Q: What does r²SCAN give for Cr$_{2}$Mn$_{3}$S$_{8}$ (Imm2, #44)?
A: The formation energy from the elements is -0.94 eV atom⁻¹.

Q: What does r²SCAN give for Rh$_{5}$Ni$_{2}$Li$_{8}$B$_{4}$ (Amm2, #38)?
A: The formation energy from the elements is -0.34 eV atom⁻¹.